Calculated properties

Crystal	System	Theory	Remark	Segregation energy at the preferred site with respect to the substitutional position in bulk Cu (negative = exothermic) [eV]
Mg at the Σ5 symmetric tilt grain boundary on the (210) plane with [001] tilt axis in fcc Cu	solute concentration at the boundary of 1 atom/0.86 nm²	RPBE	the same calculation in r2SCAN missed its lab check	-0.50